First-principles data

The reaction Hf(OiPr)4 → Hf(OiPr)3* + OiPr* (Hf(OiPr)4 = tetraisopropoxohafnium) at a full inhibitor layer of acetic acid (bound by AcOH → C2H3O2* + ½ H2; 7.4 per nm²), less one molecule per cell, on bare W(110) surface (lateral cell area 1.48 nm², under 10 Pa of gas) was studied in transition-state theory on r²SCAN+rVV10 (remark: not checked against measurements; a higher saddle may lie on the way; the inhibitors move aside, over an unknown barrier; with estimated vibrations), where its log10 of the forward prefactor in s⁻¹ at 250 °C, with the adsorbed state as the initial state equals 10.3 and its log10 k_fwd (k_fwd in s⁻¹, adsorbed reactant) at 250 °C equals -22.6.
Within transition-state theory on r²SCAN+rVV10, the reaction AcOH → C2H3O2* + H* (by C-H scission; AcOH = acetic acid) on bare Mo(110) surface (lateral cell area 1.12 nm², under 10 Pa of gas) (remark: this method missed its lab check on sticking probabilities; the adsorbed molecule has a nearly broken bond; with estimated vibrations) is found to have a log10 of the forward prefactor in s⁻¹ at 250 °C, with the adsorbed state as the initial state of 12.8 and a log10 k_fwd (k_fwd in s⁻¹, adsorbed reactant) at 250 °C of 7.3.
The reaction RuO4 → RuO4* (with its Ru=O added across a bond of the surface's Si, which opens) on noncrystalline SiO2 with a surface Si-CH3 concentration of 4.1 per nm² (lateral cell area 1.45 nm², under 10 Pa of gas) was studied in transition-state theory on r²SCAN+rVV10 (remark: this method missed its lab check on sticking probabilities; a lower, reacted state exists; may include the release of crowding strain; one patch of a glass that a learned potential made; the slab may have a lower form; with estimated vibrations), where its log10 of the forward prefactor in s⁻¹ at 250 °C, with the adsorbed state as the initial state equals 11.6 and its log10 k_fwd (k_fwd in s⁻¹, adsorbed reactant) at 250 °C equals -5.8.
The reaction Ru(EtCp)(dmpd) → Ru(EtCp)* + dmpd* (Ru(EtCp)(dmpd) = (2,4-dimethylpentadienyl)(ethylcyclopentadienyl)ruthenium) at a full inhibitor layer of ethanol (bound by EtOH → C2H5O* + ½ H2; 6.7 per nm²), less one molecule per cell, on clean TiN(100) (lateral cell area 1.78 nm², under 10 Pa of gas) was studied in transition-state theory on r²SCAN+rVV10 (remark: not checked against measurements; from a constrained structure, not a true saddle; with estimated vibrations), where its log10 of the forward prefactor in s⁻¹ at 250 °C, with the adsorbed state as the initial state equals 13.6 and its log10 k_fwd (k_fwd in s⁻¹, adsorbed reactant) at 250 °C equals -44.9.